crystal & symmetry & case & method & remark & result \\
\hline
carbon dioxide & P4$_2$/mnm, no. 136 & started as P41212 & DFT (LDA) & - & ΔE (vs. R$\bar{3}$c phase) -3.38 meV/atom \\
SrMnGa3 & Pm-3m & - & PBEsol+DMFT & - & calculated E$_g$ 0.00 eV \\
Nb5W4Co & P4/mmm & - & GAM & not the ground state; doubtful & calculated E$_g$ 0.00 eV \\
Fe5Tl & P4/mmm & - & DFT-PBEsol & doubtful & near-Fermi-level density of states (DOS, window half-width ≈ 0.2 eV) 1.069 states/eV per atom; E$_{MAE}$ (easy axis > 0) -0.057 meV/atom; magnetocrystalline anisotropy constant K (K > 0 for an easy axis) -0.714 MJ/m³ \\
SnPd$_2$SrP & I4mm, no. 107 & - & DFT (LDA) & - & near-Fermi-level density of states (DOS, window half-width ≈ 0.2 eV) 0.465 states/eV per atom \\
Bi$_5$InHg$_2$ & Cm, no. 8 & - & DFT-r2SCAN & - & atomic volume 31.2 Å3/atom \\
ZnCuRhMg & Pmmm, no. 47 & - & SevenNet-l3i5 (machine-learned potential) & - & lowest optical phonon frequency at Γ (imaginary shown as negative) 116.3 cm^-1 \\
LuGeSi & Cmcm, no. 63 & - & DFT-HSE06 & without LO-TO splitting & ω$_{max}$(Γ) 428 cm^-1 \\